Computed values

Formula  Case  Functional  Remark  XPS chemical shift of Ti 2p3/2 from the substrate component [eV]
bare TiN(100)  surface Ti atom (bonded to 5 N, and to F of the adsorbate; level with the adsorbate-free surface's top heavy atom; Ti-N 2.08 to 2.18 Å, Ti-adsorbate F 2.07 Å; one of 2 alike) beside intact adsorbed WF6, coverage 0.86 per nm²  RPBE ΔSCF on r2SCAN+rVV10 geometries  its lab check passed, but had no case like this  0.09